Calculations on neutral Fe on the Zn site (FeZn) in La2FeZnO6 in R-3 (40-atom simulation cell) with r2SCAN+rVV10 yield a density of states within about 0.4 eV of the Fermi level of 0.161 states/eV per atom, a spin polarisation near the Fermi level of 54.71 %, a net spin moment of the cell of 21.99 μB and a largest spin moment on one atom of 3.717 μB.

Calculations on a neutral Ni vacancy (VNi) in Sc2Ni3Si in P63/mmc (36-atom simulation cell) with HSE06 yield a density of states within about 0.4 eV of the Fermi level of 0.421 states/eV per atom.

Calculations on neutral interstitial Nb (Nb_i) in Nb2F5 in Im-3m (42-atom supercell, Nb-rich conditions) with AM05 (remark: doubtful: it includes the strain energy of another functional's geometry) yield a defect formation energy of 2.38 eV.

With PBEsol, we obtain for an O dopant on a N site (ON) (site 2 of 2) in Hf2Ti3N4 in P-3m1 (on 1 of 16 sublattice sites) a substitution energy of -1.44 eV.

With LDA, we obtain for ZrAu in P4/mmm a volume of 18.6 Å³ per atom.

With HSE06, we obtain for ordered Al0.5Ga3.5C3 in Pm a median energy of the optical transitions of 5.873 eV.

With HSE06, we obtain for an ordered Hg0.4Zn0.6Te(11-20) slab in R3m (6.6 Å slab) a mean distance to the nearest neighbour of 2.653 Å, a distance between the film's outermost nuclei of 5.050 Å and a shortest distance between two atoms of 2.599 Å.

With r2SCAN+SOC, we obtain for YTaN2 in Pnma a density of states within about 0.4 eV of the Fermi level of 0.192 states/eV per atom.

With HSE06, we obtain for a Pd dopant on a Cu site (PdCu) (next to 10 Cu and 2 Ge) in Cu8Ge in I4/mmm (on 1 of 24 sublattice sites) a density of states within about 0.4 eV of the Fermi level of 0.244 states/eV per atom.

Calculations on a neutral N vacancy (VN) (next to 5 Hf and 1 Ti) in Hf6TiN7 in R-3 (28-atom supercell, referenced to the pure elements) with PET-MAD-S 1.6 (machine-learned potential) yield a defect formation energy of 3.26 eV.

Calculations on Sr7PbO8 in Fm-3m with rev-vdW-DF2 (remark: doubtful: the cell and its end members may not have kept one structure) yield an energy of mixing from PbO and SrO in the Pbcm structure of -0.447 meV/atom.

With HSE06, we obtain for CaRhSb2 in P4/nmm (remark: doubtful: it includes the strain energy of another functional's geometry) an energy of formation of -0.79 eV per atom.